{"compound": "Nb4GaSe8", "space_group": "No. 216", "system": "Te-on-Se substitution (3-fold site), 3.12% Te", "method": "r2SCAN", "remark": "doubtful: the cells may differ in a second way, such as a distortion that only some of them made, so their differences needn't come from the stated change", "N(E) within ~0.4 eV of EF [states/eV per atom]": 0.393}
{"compound": "magnesium chromate (MgCrO4)", "space_group": "No. 141", "system": "(110) surface plane, 4.7 Å film", "method": "PBEsol", "remark": "doubtful", "surface energy γ [J m⁻²]": 0.6}
{"compound": "Mn3Nb3Li4Te2O16", "space_group": "No. 8", "method": "PBEsol", "remark": "not the ground state", "largest on-site spin moment [Bohr magnetons]": 4.379}
{"compound": "silicon (Si)", "space_group": "No. 141", "system": "In at a substitutional site, under +1% of biaxial strain in the (001) plane, 1 in 54", "method": "PBEsol", "calculated E_LUMO − E_HOMO [eV]": 0.000}